{"compound": "Cs3Rh2F9", "space_group": "P63/mmc", "method": "r²SCAN", "calculated band gap [eV]": 2.24}
{"compound": "orthorhombic YMg₁₄Ni", "space_group": "Amm2", "method": "r²SCAN", "calculated band gap [eV]": 0.00}
{"compound": "rhombohedral RbKTi₄(PO₄)₆", "space_group": "R3̄", "method": "r²SCAN", "calculated band gap [eV]": 3.20}
{"compound": "monoclinic ZnTeO₃", "space_group": "P2₁/c", "method": "HSE", "calculated band gap [eV]": 3.75}
{"compound": "monoclinic Fe₂P₂O₇", "space_group": "C2/m", "method": "HSE", "calculated band gap [eV]": 4.01}
{"compound": "hexagonal Ca₃CuGa₃Ge₂", "space_group": "P6̄2m", "method": "r²SCAN", "calculated band gap [eV]": 0.00}
{"compound": "monoclinic RbMnF₄·H₂O", "space_group": "C2/c", "method": "HSE", "calculated band gap [eV]": 3.80}
{"compound": "cubic AgRh₄Te₈", "space_group": "F4̄3m", "method": "r2SCAN+rVV10", "calculated band gap [eV]": 0.00}
{"compound": "monoclinic Tl₃RuBr₂F₆", "space_group": "C2/m", "method": "r²SCAN", "calculated band gap [eV]": 0.00}
{"compound": "rhombohedral Sc₂Cu₇", "space_group": "R3̄m", "method": "r²SCAN", "calculated band gap [eV]": 0.00}
{"compound": "AuSiAs", "space_group": "R3m", "method": "r²SCAN", "calculated band gap [eV]": 1.03}
{"compound": "cubic Cs₂LiAsBr₆", "space_group": "Fm3̄m", "method": "HSE", "calculated band gap [eV]": 3.01}
{"compound": "tetragonal MgHg₄Te₅", "space_group": "I4̄m2", "method": "GW (G0W0 from HSE06)", "calculated band gap [eV]": 0.66}
{"compound": "trigonal YBiRuO₆", "space_group": "P3̄1c", "method": "HSE", "calculated band gap [eV]": 0.00}
{"compound": "monoclinic K₂UGeS₄", "space_group": "P2/m", "method": "r2SCAN+rVV10", "calculated band gap [eV]": 0.68}
{"compound": "trigonal Y₃RuIr₂", "space_group": "P3̄m1", "method": "r²SCAN", "calculated band gap [eV]": 0.00}